First-principles data

We ran rev-vdW-DF2 on a 4-layer stack of BN in Ab Ba Ab Ba stacking (sites lettered from the bottom, anions in capitals) (remark: not checked against measurements) and found that its average electrostatic potential at the atoms of layer 2 relative to those of layer 1 (layers numbered from the bottom) is 28.6 mV, its average electrostatic potential at the atoms of layer 3 relative to those of layer 2 (layers numbered from the bottom) is -0.1 mV and its average electrostatic potential at the atoms of layer 4 relative to those of layer 3 (layers numbered from the bottom) is -28.6 mV.

We ran rev-vdW-DF2 with spin-orbit coupling on a 5-layer stack of WSe2 in AbA BaB AcA CaC AcA stacking (sites lettered from the bottom, anions in capitals) (remark: not checked against measurements) and found that its average electrostatic potential at the atoms of layer 2 relative to those of layer 1 (layers numbered from the bottom) is 8.8 mV, its average electrostatic potential at the atoms of layer 3 relative to those of layer 2 (layers numbered from the bottom) is -50.9 mV, its average electrostatic potential at the atoms of layer 4 relative to those of layer 3 (layers numbered from the bottom) is -1.4 mV and its average electrostatic potential at the atoms of layer 5 relative to those of layer 4 (layers numbered from the bottom) is -9.3 mV.

When a 3-layer stack of H-MoTe2 in AbA BcB CbC stacking (sites lettered from the bottom, anions in capitals) is calculated with HSE06 on r2SCAN+rVV10 geometries (remark: not checked against measurements), the average electrostatic potential at the atoms of layer 2 relative to those of layer 1 (layers numbered from the bottom) is -41.0 mV and the average electrostatic potential at the atoms of layer 3 relative to those of layer 2 (layers numbered from the bottom) is -9.2 mV.

We ran rev-vdW-DF2 on a 5-layer stack of MoS2 in AbA BcB CbC BcB CaC stacking (sites lettered from the bottom, anions in capitals) (remark: not checked against measurements) and found that its average electrostatic potential at the atoms of layer 2 relative to those of layer 1 (layers numbered from the bottom) is -53.0 mV, its average electrostatic potential at the atoms of layer 3 relative to those of layer 2 (layers numbered from the bottom) is -1.5 mV, its average electrostatic potential at the atoms of layer 4 relative to those of layer 3 (layers numbered from the bottom) is 0.2 mV and its average electrostatic potential at the atoms of layer 5 relative to those of layer 4 (layers numbered from the bottom) is -69.8 mV.

When AbA CaC AbA CaC AbA-stacked 5-layer WS2 (sites lettered from the bottom, anions in capitals) is calculated with r2SCAN+rVV10 (remark: not checked against measurements), the average electrostatic potential at the atoms of layer 2 relative to those of layer 1 (layers numbered from the bottom) is 60.4 mV, the areal density of electrons transferred upward from layer 1 to layer 2 is -1.73 ×10¹² cm⁻², the average electrostatic potential at the atoms of layer 3 relative to those of layer 2 (layers numbered from the bottom) is -53.9 mV, the areal density of electrons transferred upward from layer 2 to layer 3 is 1.73 ×10¹² cm⁻², the average electrostatic potential at the atoms of layer 4 relative to those of layer 3 (layers numbered from the bottom) is 53.9 mV and the areal density of electrons transferred upward from layer 3 to layer 4 is -1.73 ×10¹² cm⁻².

When a 4-layer stack of InSe in AbbA BccB CaaC AccA stacking (sites lettered from the bottom, anions in capitals) is calculated with r2SCAN+rVV10 (remark: not checked against measurements), the average electrostatic potential at the atoms of layer 2 relative to those of layer 1 (layers numbered from the bottom) is 12.7 mV, the areal density of electrons transferred upward from layer 1 to layer 2 is 0.19 ×10¹² cm⁻², the average electrostatic potential at the atoms of layer 3 relative to those of layer 2 (layers numbered from the bottom) is -1.6 mV, the areal density of electrons transferred upward from layer 2 to layer 3 is 0.32 ×10¹² cm⁻², the average electrostatic potential at the atoms of layer 4 relative to those of layer 3 (layers numbered from the bottom) is -13.5 mV and the areal density of electrons transferred upward from layer 3 to layer 4 is 0.10 ×10¹² cm⁻².